Simulation summary

Calculations on an atomically thin sheet of GeSb2Se2Te2 (space group R3m, No. 160) (1-layer-thick film) with HSE06 (remark: doubtful: the step to a band edge, which was taken from another method's bands, may not hold here) yield a VBM depth below vacuum of 4.64 eV.
With PBEsol, we obtain for Co3NiH4 (space group Pm-3m, No. 221) a cell volume per atom of 6.2 Å3/atom.
With PBE, we obtain for Ba2ZnMoO6 (space group Fm-3m) a calculated E_gap of 2.30 eV.
Calculations on NaLi2S3 (space group Amm2, No. 38) with PET-OMat-S (machine-learned potential) yield a highest phonon frequency at q = 0 for the cell used in the calculation of 474.7 cm^-1.
With r²SCAN, we obtain for Sn substituting for In in InAlO3 (space group R32) (25% Sn) (remark: doubtful: the k-mesh, or the interpolation on it, may be too coarse) a net μ_spin per cell of 0.125 μB and a largest atomic spin magnetic moment of 0.048 μB.
With PET-OMat-S (machine-learned potential), we obtain for S-site As (As(S)) in HfSTe (space group P3m1, No. 156) (1 of 9 replaced) (remark: doubtful: it includes the strain energy of another functional's geometry) a ΔE_sub of 1.77 eV.
With PET-MAD-S 1.6 (machine-learned potential), we obtain for a neutral missing N atom (v(N)) (next to 4 Mo and 2 W) in WMoN2 (space group Pmm2, No. 25) (32-atom cell, chemical potentials of the pure elements) an E_f of 0.86 eV.
Calculations on a neutral H interstitial in TaMoSe4 (space group P-6m2) (24-atom cell, from the pure elements) with r2SCAN+rVV10 (remark: doubtful: it includes the strain energy of another functional's geometry) yield an E_f of -0.79 eV.
As measured, HfO2 (phase not stated) has an electron affinity of 2.5 eV. Calculations on a (100) slab of tetragonal hafnium oxide (5.4-Å-thick slab) with PBE0@PBE yield an electron affinity of 1.42 eV.
With HSE06, we obtain for a (010) slab of SnGeTe2 (space group Cm, No. 8) (4.3-Å-thick slab) a VBM depth below vacuum of 4.61 eV.
With r²SCAN, we obtain for the (11-20) surface of CuPt-ordered GaAlAs2 (space group R3m) (6.1 Å film) a mean distance to the closest neighbouring atom of 2.438 Å, a film thickness measured between the outermost atomic centers of 4.469 Å and a shortest nearest-neighbor distance of 2.421 Å.
With r²SCAN, we obtain for a neutral Lu interstitial (Lu(i)) in LuTe2 (space group P4/nmm, No. 129) (tellurium-rich, 24 atoms/cell) (remark: doubtful: it includes the strain energy of another functional's geometry) an E_f of 6.31 eV.